Calculated properties

Formula	System	Theory	Remark	⁶⁷Zn NMR quadrupolar coupling parameter C_Q [MHz]	Electric field gradient asymmetry parameter
amorphous InGaZnO4	Zn atom (with a share of the trapped electrons; neighbours O at 2.08, 2.15, 2.22 and 2.23 Å; nearest metal In at 2.56 Å; 4.61 Å from the defect) at interstitial H (charge -1; as a hydroxyl; nearest metals Ga at 2.3 Å, In at 2.4 Å, Ga at 2.4 Å, Ga at 2.6 Å and In at 3.0 Å)	LAK on r2SCAN geometries	such values missed their lab check; a learned potential made the glass; metals trap two of the electrons, and in HSE06 such forms are almost never as stable as charge +1; includes a lasting rearrangement of the glass	-13.1	0.08